First-principles data

crystal, case, theory, remark, E_a [eV], reverse reaction barrier relative to the adsorbed product state [eV], "overall activation energy, largest rise from any state to a later one, with desorption included [eV]"
amorphous SiO2 surface with an OH density of 4.1 nm⁻², "reaction O-H* + O-Cu(hfac)* → (O)2Cu* + Hhfac (later ligand exchange; following O-H* + Cu(hfac)2 → O-Cu(hfac)* + Hhfac; the grafted Cu is bonded to one O and one OH of the surface), 1.45 nm² supercell", rev-vdW-DF2//r²SCAN+rVV10, r2SCAN+rVV10 missed its lab check on barriers; a higher saddle may lie on the way; a lower path may exist; may be largely strain; one patch of a glass that a learned potential made, 1.38, 0.43, 1.64